Simulation summary

Task: estimate the r2SCAN+rVV10 with HSE06 band edges result for tetragonal Bi2OS2(001) with a cubic Si(100) overlayer.
Answer: hole barrier from Si into Bi2OS2 0.811 eV and electron barrier from Bi2OS2 into Si 0.988 eV

Task: estimate the r2SCAN+rVV10 with HSE06 band edges result for monoclinic Pb2O3(100) with a cubic BP(110) overlayer.
Answer: hole barrier from BP into Pb2O3 0.854 eV and electron barrier from Pb2O3 into BP 0.816 eV

Q: What does r2SCAN+rVV10 with HSE06 band edges give for F-43m AlP(110) on P213 ZrOS(100), fit 2?
A: The hole barrier from AlP into ZrOS is 1.49 eV and the electron barrier from ZrOS into AlP is 0.272 eV.

Q: What does r2SCAN+rVV10 with HSE06 band edges give for tetragonal SnO2(110) with a cubic BaF2(110) overlayer?
A: The hole barrier from BaF2 into SnO2 is -2.21 eV and the electron barrier from SnO2 into BaF2 is 3.77 eV.